OH-terminated α-quartz SiO2(0001) (geminal silanols, 9.7 OH/nm²), etch step (*O)SiF3 + H(g) → *O• + SiHF3(g) (H• breaking the last Si-O back bond, from the Si side; once the site has reacted with 1 HF), in-plane cell area of 1.44 nm²
functional: RPBE//r2SCAN+rVV10
remark: not checked against measurements
ΔE_ads prior to reaction (< 0 when bound): 0.08 eV
reaction energy from separated reactants to separated products: 0.72 eV
reaction energy from separated reactants to adsorbed products: 0.95 eV
energy required to desorb the volatile reaction product: -0.23 eV